Calculated properties

Within DFT-r2SCAN, a neutral As vacancy (site 2 of 3) in ordered InAs0.875Sb0.125 in I-42m (32-atom supercell, referenced to the pure elements) is found to have a formation energy E_f of 2.94 eV.

Within DFT-PBEsol, PtNi3 in C2/m is found to have an average volume per atom of 11.7 Å³ per atom.

Within SG4, an In atom occupying a Zn lattice site (4-fold site) in ordered BaMg0.5Zn1.5Si2 in P-4m2 (substituted fraction x = 1/12) (remark: doubtful: it includes the strain energy of another functional's geometry) is found to have a substitutional energy of -0.15 eV.

ordered Mg0.25Zn0.5Cd0.25S0.25Se0.25Te0.5 in P1 was studied in DFT-HSE06, where its mass per unit volume equals 4.823 g/cm^3, its mean NN distance equals 2.513 Å, its lattice parameter a equals 5.999 Å, its cell length b equals 6.007 Å, its unit cell dimension c equals 12.11 Å and its mean Cd–neighbor distance (4 nearest neighbors) equals 2.707 Å.